Calculated properties

| compound | system | theory | remark | Hf 4f7/2 BE shift from Hf with 4 bonded Cl neighbors in HfCl4 vapor [eV] |
|---|---|---|---|---|
| pristine monoclinic HfO2(-111) | Hf atom (in Cl2Hf; bonded to 2 Cl, and to 3 O of the surface) of the adsorbed product of the step HfCl3* → HfCl2* + Cl* (earlier: HfCl4 dissociates at its bond to Cl), coverage 0.76 × 10¹⁴ cm⁻² | HSE06 ΔSCF on r2SCAN+rVV10 geometries | not checked against measurements; the product may have lower forms; less sure for a transition metal in a compound | -2.59 |